Computed values

Formula; Symmetry; System; Theory; Remark; Specific surface energy [J/m2]
HgTe; P3221; (10-10) surface, 13.0 Å film; SevenNet-0 (machine-learned potential); -; 0.01
CuPt-ordered GaAlAs2; -; (11-20) surface plane, 8.1 Å film; DFT-LDA; doubtful: it includes the strain energy of another functional's geometry; 0.83
magnesium copper arsenide MgCuAs; P4/nmm; (001) surface plane, 19.0 Å film; RPBE; doubtful: it includes the strain energy of another functional's geometry; 0.46
zirconium tantalum carbide ZrTaC2; P4/mmm; (110) surface plane, 4.6 Å film; DFT (PBEsol); doubtful: it includes the strain energy of another functional's geometry; 2.04
lead cadmium sulfide PbCd4S5; C2/m; (010) surface plane, 3.9 Å film; MACE-MPA-0 (machine-learned potential); -; 0.23
hafnium zirconium nitride HfZrN2; P-6m2; (11-20) surface plane, 7.9 Å film; DFT (PBEsol); -; 2.84
InGaAl2Sb4; Cm; (010) surface, 6.6 Å film; PET-OMat-S (machine-learned potential); -; 0.47
Au5CuSn6; P-3m1; (10-10) surface, 11.4 Å film; DFT (PBE); -; 0.59
Li4C2PN3; Amm2; (110) surface plane, 4.0 Å film; DFT (PBEsol); -; 0.15
LaSbTe; P4/nmm; (001) surface plane, 9.4 Å film; SevenNet-0 (machine-learned potential); -; 0.24
B20 rhodium silicide; -; (001) surface plane, 4.7 Å film; r2SCAN meta-GGA; doubtful: it includes the strain energy of another functional's geometry; 1.48
intermetallic MnZn3; P63/mmc; (0001) surface plane, 8.7 Å film; vdW-DF; -; 1.17